{"compound": "CrFe3NiPt", "space_group": "Pm", "method": "PBEsol", "remark": "doubtful", "average distance from the Cr site to its 13 nearest neighbors [Å]": 2.589}